Computed values

1. Al₂AuAgO₄ (P6̄m2, #187), cadmium incorporated on the aluminum sublattice, 1 in 8: r2SCAN-L (remark: doubtful) net magnetic moment of the simulation cell (spin only) 0.001 μ_B, maximum local spin moment 0.000 μ_B
2. AcCsS₂ (R3̄m, #166), arsenic incorporated on the sulfur sublattice, 1 in 14: DFT (PBEsol) net magnetic moment of the simulation cell (spin only) 1 μ_B, maximum local spin moment 0.567 μ_B
3. ScCsS₂ (R3m, #160), neutral sulfur vacancy (site 2 of 2), 28-atom cell: mTASK net magnetic moment of the simulation cell (spin only) 2 μ_B, maximum local spin moment 0.228 μ_B
4. In4Se3S (R3m), Sn substituting for In (site 1 of 4), 1 in 16: DFT-LDA (remark: doubtful: the moment doesn't fit the electron count, so bands are partly filled on this k-mesh) net magnetic moment of the simulation cell (spin only) 0.558 μ_B, maximum local spin moment 0.129 μ_B
5. famatinite-type Ga₃InP₄ (I4̄2m, #121), neutral indium vacancy, 32-atom cell: optPBE-vdW (remark: doubtful) net magnetic moment of the simulation cell (spin only) 0.176 μ_B, maximum local spin moment 0.017 μ_B
6. BiMoF₆ (R3̄, #148), lead incorporated on the bismuth sublattice, 1 in 4: r2SCAN meta-GGA net magnetic moment of the simulation cell (spin only) 11 μ_B, maximum local spin moment 1.984 μ_B
7. BaLi₂SiTe₄ (I4̄2m, #121), neutral lithium antisite on the silicon site, 32-atom cell: r2SCAN meta-GGA (remark: doubtful: the moment doesn't fit the electron count, so bands are partly filled on this k-mesh) net magnetic moment of the simulation cell (spin only) 2.893 μ_B, maximum local spin moment 0.286 μ_B
8. CaLa2CrO6 (R-3), Al substituting for Cr, 1 in 4: HSE06 hybrid DFT net magnetic moment of the simulation cell (spin only) 5 μ_B, maximum local spin moment 1.760 μ_B
9. KNbO3 (Amm2), Sn substituting for Nb, 1 in 8: r2SCAN meta-GGA (remark: doubtful: the moment doesn't fit the electron count, so bands are partly filled on this k-mesh) net magnetic moment of the simulation cell (spin only) 0.555 μ_B, maximum local spin moment 0.043 μ_B
10. CsKIn2I4 (P2/m), neutral In vacancy (site 2 of 2), 32-atom cell: DFT (PBEsol) net magnetic moment of the simulation cell (spin only) 1 μ_B, maximum local spin moment 0.159 μ_B
11. NaCl-type GaN, calcium incorporated on the gallium sublattice, 1 in 16: r2SCAN meta-GGA (remark: doubtful) net magnetic moment of the simulation cell (spin only) 0.437 μ_B, maximum local spin moment 0.034 μ_B
12. Mn₂GaLiO₆ (R3, #146), neutral oxygen vacancy (site 1 of 2), 40-atom cell: r2SCAN meta-GGA net magnetic moment of the simulation cell (spin only) 26 μ_B, maximum local spin moment 3.193 μ_B
13. In₆ZnSiN₈ (P4̄2m, #111), antimony incorporated on the silicon sublattice, 1 in 4: r2SCAN meta-GGA (remark: doubtful) net magnetic moment of the simulation cell (spin only) 0.500 μ_B, maximum local spin moment 0.025 μ_B
14. Zr₂FeAgF₁₁ (C2/m, #12), hafnium incorporated on the zirconium sublattice, 1 in 4: r2SCAN meta-GGA net magnetic moment of the simulation cell (spin only) 8 μ_B, maximum local spin moment 3.580 μ_B
15. Al₃PSb₂ (P3m1, #156), neutral aluminum vacancy (site 3 of 6), 36-atom cell: PBEsol+D3(BJ) (remark: doubtful) net magnetic moment of the simulation cell (spin only) 0.224 μ_B, maximum local spin moment 0.052 μ_B
16. L12 Pd₃Fe (Pm3̄m, #221), yttrium incorporated on the palladium sublattice, 1 in 24: r2SCAN meta-GGA (remark: doubtful) net magnetic moment of the simulation cell (spin only) 33.74 μ_B